When the calcium ruthenium arsenide CaRuAs (P4/nmm, No. 129) is calculated with PBEsol+DMFT, the computed band gap Eg is 0.00 eV.
When the titanium niobium antimonide TiNbSb (Pnma, No. 62) is calculated with r²SCAN, the polycrystalline transverse sound velocity is 2.822 km s⁻¹ and the Debye temperature ΘD from the average sound velocity is 350.4 K.
We ran PBEsol on the cesium scandium copper fluoride CsScCuF6 (P312, No. 149) and found that its density of states within about 0.2 eV of the Fermi energy is 0.611 states/eV per atom, its near-EF spin polarization is -100 % and its maximum atom-resolved spin moment is 0.744 μ_B.
When NaBa2O6At (Fm-3m, No. 225) is calculated with DSH, the computed Eg (direct) is 4.470 eV.
When the nickel cadmium phosphide Ni5CdP (P4/mmm, No. 123) (at the lattice parameters of Ni5InP) is calculated with HSE12s+SOC, the computed band gap Eg is 0.00 eV.
We ran r²SCAN on the rubidium tantalum bromide RbTaBr6 (R-3m, No. 166) and found that its mean atomic volume is 34.9 Å³/atom.
We ran HSE06 on the yttrium tantalum bismuth oxide YTaBi2O8 (Imm2, No. 44) (remark: doubtful: it includes the strain energy of another functional's geometry) and found that its formation enthalpy is -2.07 eV/atom.
We ran HSE06 on Fe6Mn3PdNi2 (P4/mmm) (on the lattice of Fe6Pt3PdNi2) and found that its total magnetic moment per atom is 2.63 μ_B/atom.